First-principles data

With LDA, we obtain for rutile TiO2 with 4 Al for Ti and 2 O vacancies in 8 formula units (lowest arrangement found, stress-free) (remark: not checked against measurements; the rutile cell is probably only metastable) an energy relative to 0.5 rutile TiO2 + 0.25 corundum Al2O3 of 423.4 meV per formula unit.